- tetragonal ordered Hf2Ge0.5Si0.5 in P4/mcc: r²SCAN shortest Ge–Ge bond length 2.61 Å, shortest Si–Si bond length 2.61 Å, Hf–Si nearest-neighbor distance 2.79 Å
- tetragonal Br2ClIn2Tl in I4/mmm: r2SCAN+rVV10 In–Cl nearest-neighbor distance 3.16 Å, Tl–Cl nearest-neighbor distance 3.24 Å, In–Br nearest-neighbor distance 3.25 Å
- tetragonal CuGaO3SSr2 in P4/nmm: r²SCAN Ga–O nearest-neighbor distance 1.88 Å, Cu–S nearest-neighbor distance 2.39 Å, Sr–O nearest-neighbor distance 2.46 Å
- SrLaPt8B2 in P6/mmm: r²SCAN Pt–B nearest-neighbor distance 2.19 Å, shortest Pt–Pt bond length 2.76 Å, Sr–Pt nearest-neighbor distance 3.14 Å, La–Pt nearest-neighbor distance 3.18 Å
- orthorhombic CaMg7Ni5 in Imm2: r²SCAN shortest Ni–Ni bond length 2.55 Å, Mg–Ni nearest-neighbor distance 2.57 Å, Ca–Mg nearest-neighbor distance 2.89 Å
- orthorhombic Ba2MnS5Sc in Cmc2_1: r2SCAN+rVV10 Mn–S nearest-neighbor distance 2.21 Å, Sc–S nearest-neighbor distance 2.43 Å, Ba–S nearest-neighbor distance 3.09 Å
- monoclinic CuPt3Sc4 in Pm: r²SCAN Sc–Pt nearest-neighbor distance 2.66 Å, Pt–Cu nearest-neighbor distance 2.68 Å, Sc–Cu nearest-neighbor distance 2.73 Å
- rhombohedral Li4Sm3TbTe8 in R-3m: r2SCAN+rVV10 Li–Te nearest-neighbor distance 3.04 Å, Tb–Te nearest-neighbor distance 3.09 Å, Sm–Te nearest-neighbor distance 3.12 Å
- Cu6Zn5Ge in P2/m: r²SCAN Cu–Zn nearest-neighbor distance 2.54 Å, Cu–Ge nearest-neighbor distance 2.57 Å
- orthorhombic Ga3Hf4Mn in Pmm2: r²SCAN shortest Ga–Ga bond length 2.50 Å, Mn–Ga nearest-neighbor distance 2.51 Å, Hf–Mn nearest-neighbor distance 2.76 Å, Hf–Ga nearest-neighbor distance 2.78 Å
- triclinic FO11V6 in P1: r2SCAN+U V–O nearest-neighbor distance 1.73 Å, V–F nearest-neighbor distance 2.01 Å
- triclinic AuPd8Si2 in P1: r²SCAN Pd–Si nearest-neighbor distance 2.32 Å, Pd–Au nearest-neighbor distance 2.64 Å
- hexagonal BP2V6 in P-62m: r²SCAN V–B nearest-neighbor distance 2.19 Å, V–P nearest-neighbor distance 2.42 Å
- Ca4In5 in P63/mmc: r²SCAN shortest In–In bond length 2.92 Å, Ca–In nearest-neighbor distance 3.11 Å
- Sr2Rh3Pt in R-3m: r²SCAN shortest Rh–Rh bond length 2.72 Å, Rh–Pt nearest-neighbor distance 2.74 Å, Sr–Pt nearest-neighbor distance 3.19 Å
- monoclinic Ge2Mg2Ru in C2/m: r²SCAN Ru–Ge nearest-neighbor distance 2.39 Å, Mg–Ge nearest-neighbor distance 2.79 Å
- orthorhombic Ag3VO4 (silver orthovanadate) in Pmn2_1: r²SCAN V–O nearest-neighbor distance 1.71 Å, Ag–O nearest-neighbor distance 2.26 Å
- orthorhombic BiInO4 in Cmmm: r²SCAN Bi–O nearest-neighbor distance 2.06 Å, In–O nearest-neighbor distance 2.14 Å
- tetragonal Nb5PdPt4 in P4/mmm: r²SCAN shortest Nb–Nb bond length 2.80 Å, shortest Pd–Pd bond length 2.80 Å, shortest Pt–Pt bond length 2.80 Å
- Fr2Al2As2O7 in Imm2: r²SCAN Al–O nearest-neighbor distance 1.72 Å, As–O nearest-neighbor distance 1.76 Å, Fr–O nearest-neighbor distance 3.12 Å
- trigonal Ag2Br9CdK3 in P-3m1: r2SCAN+rVV10 Ag–Br nearest-neighbor distance 2.65 Å, Cd–Br nearest-neighbor distance 2.70 Å, K–Br nearest-neighbor distance 3.77 Å
- orthorhombic Fe4Ge4Ti3 in Immm: r²SCAN Fe–Ge nearest-neighbor distance 2.35 Å, Ti–Ge nearest-neighbor distance 2.71 Å
- monoclinic Au3Cu6Pt in P2_1/m: r²SCAN shortest Cu–Cu bond length 2.57 Å, Cu–Au nearest-neighbor distance 2.58 Å, Pt–Cu nearest-neighbor distance 2.58 Å
- monoclinic Ge4NiPt3 in Pm: r²SCAN Ni–Ge nearest-neighbor distance 2.41 Å, Pt–Ge nearest-neighbor distance 2.41 Å
- Ra3PuSe7 in Imm2: r2SCAN+rVV10 shortest Se–Se bond length 2.38 Å, Pu–Se nearest-neighbor distance 2.90 Å, Ra–Se nearest-neighbor distance 3.31 Å
- tetragonal Br5Fr4K in I4/m: r2SCAN+rVV10 K–Br nearest-neighbor distance 3.33 Å, Fr–Br nearest-neighbor distance 3.59 Å
- tetragonal Ge3MnRh4Y2 in P-4m2: r²SCAN Rh–Ge nearest-neighbor distance 2.42 Å, Mn–Rh nearest-neighbor distance 2.49 Å, Y–Ge nearest-neighbor distance 3.14 Å
- tetragonal Hf2Pd2Sn in P4/mbm: r²SCAN shortest Pd–Pd bond length 2.71 Å, Hf–Pd nearest-neighbor distance 2.73 Å, Pd–Sn nearest-neighbor distance 2.91 Å
- orthorhombic KPSr in Pnma: r2SCAN+rVV10 Sr–P nearest-neighbor distance 3.03 Å, K–P nearest-neighbor distance 3.31 Å
- MnAu14In in Amm2: r²SCAN Mn–Au nearest-neighbor distance 2.83 Å, shortest Au–Au bond length 2.86 Å, Au–In nearest-neighbor distance 2.87 Å
- K4SnBr6 in R-3c: r2SCAN+rVV10 Sn–Br nearest-neighbor distance 2.95 Å, K–Br nearest-neighbor distance 3.25 Å
- orthorhombic Al2O9Pb2Si2 in Pbcn: r²SCAN Si–O nearest-neighbor distance 1.61 Å, Al–O nearest-neighbor distance 1.85 Å, Pb–O nearest-neighbor distance 2.38 Å